DFT results

DD-RSH-CAM run on cubic cesium strontium tin chloride Cs2SrSnCl6 [Fm-3m, no. 225] finished: calculated smallest valence-to-conduction band gap at the same k-point = 5.823 eV
DFT (PBEsol) run on tetragonal GeSi3TiW [P4mm, no. 99] finished: formation enthalpy = -0.39 eV atom⁻¹
SevenNet-0 (machine-learned potential) run on orthorhombic chromium arsenide CrAs2 [Pnnm, no. 58] (remark: not the ground state; doubtful: it relaxed to a cell whose proportions differ from the given one's by over 8%) finished: volume = 16.9 Å³/atom
M05 run on NaLi2Ac3Sb3H3 [R3] finished: calculated band gap = 1.81 eV
PBEsol+SOC run on trigonal PtS3TeTi [P3m1, no. 156] finished: near-Fermi-level density of states (DOS, window half-width ≈ 0.2 eV) = 0.263 states/eV per atom
hybrid DFT (HSE06) run on orthorhombic BrCl3In2Se [Fmm2, no. 42] finished: highest phonon frequency at q = 0 for the cell used in the calculation = 253.9 cm-1, mixing energy relative to In2SeCl4 and In2SeBr4 in the I4/mmm structure = 1.837 meV atom⁻¹
hybrid DFT (HSE06) run on cubic cobalt gallium germanide Co2GaGe [Fm-3m, no. 225], (001) in-plane biaxial strain of +4.5%, no out-of-plane cell relaxation finished: near-Fermi-level density of states (DOS, window half-width ≈ 0.2 eV) = 0.299 states/eV per atom, degree of spin polarisation around E_F = -35.25 %, largest atomic spin magnetic moment = 1.206 μ_B, strain energy E_s = 49.11 meV atom⁻¹, average of the two in-plane principal stresses (tension taken as positive) = 12.15 GPa
r2SCAN+D4 run on tetragonal lithium copper aluminum sulfide LiCuAl2S4 [I-4, no. 82] (remark: doubtful: it includes the strain energy of another functional's geometry) finished: formation enthalpy = -1.27 eV atom⁻¹